Simulation summary

compound; space group; method; mean nearest-neighbour (NN) distance of strontium for a coordination number of 16 [Å]
BaSr₂Au₃In₉; Fmm2; r2SCAN; 3.712